Within r²SCAN, Mn3Pt5(110) in #65 is found to have a γ_surf of 2.07 J m⁻².